DFT results

DFT-r2SCAN predicts that the H_i-Zn_Al complex in alpha-Al2O3 (charge 0, C1 symmetry, local vibrational mode: the 3rd highest of 3, a bend or wag of H across its bond to O) has a harmonic frequency of 1030 cm^-1 and a harmonic frequency ω with an O atom 0.99 Å away from the defect's H labeled as ¹⁸O instead of ¹⁶O of 1026 cm^-1.

r2SCAN+rVV10 gives ruthenium cluster containing 4 atoms on alpha-cristobalite SiO2(101), single silanol density 4.9 per nm² (most stable horizontal arrangement) (remark: the flat form isn't level) a min. d(Ru–Ru), intracluster of 2.23 Å, a shortest distance to a surface O atom of 2.23 Å, a cluster net charge from Bader analysis of 0.10 e, a net spin magnetisation of the cluster by Hirshfeld partitioning of 0.0 μ_B and a metal–support adhesion energy of the whole cluster, with the free cluster held in its adsorbed shape (positive if bound) of 1.71 eV.

DFT-PBEsol gives Be on Al's site in Al (space group Fm-3m) (remark: this method missed its lab check) a trace of the relaxation volume tensor of -7.3 Å^3, a formation energy sensitivity to equibiaxial tensile strain in the (111) plane, ∂E_form/∂ε of 42 meV/% and a formation energy change per unit tensile strain under [100] uniaxial stress of 11 meV/%.

rev-vdW-DF2 gives the reaction SiCl2I* → SiCl2* + I* on Si-terminated TaSi2(10-12) (remark: not checked against measurements; the surface itself rearranges) a Δ_rE for separately adsorbed species of -0.36 eV.

r2SCAN-D4//PBE0-D3(BJ) gives the gas-phase reaction AlMe2(NEt2) → AlMe2(NHEt) + C2H4 (remark: not checked against measurements) a reaction enthalpy ΔH_r at T = 298 K of 74.8 kJ/mol.

DFT-r2SCAN gives SnS-type monolayer SnS (at +2% strain along the zigzag axis with the other axis held, in a form with the polar displacement turned along the zigzag axis, on the polar form's lattice) (remark: not checked against measurements) an E − E_polar of 201.30 meV per 4-atom cell.

TASK gives H interstitial near the amorphous Al2O3/amorphous SiO2 interface (depth of 0.3 Å in amorphous SiO2 from interface 2, 1 O neighbor(s) in charge state +1, 1 Al neighbor(s) in charge state -1) (remark: one site in one model; shallow levels aren't counted; its depth differs with its charge) a preferred charge state for a Fermi level at the valence band top of amorphous Al2O3 of 1 e and a thermodynamically stable charge state for E_F at the a-Al2O3 CBM of -1 e.

r2SCAN+rVV10 gives wurtzite GaN with Yb on 8.33% of the cation sites (stress-free, one quasi-random Ga44Yb4N48 cell) (remark: not checked against measurements) an a-axis length of 3.224 Å and a lattice parameter c of 5.205 Å.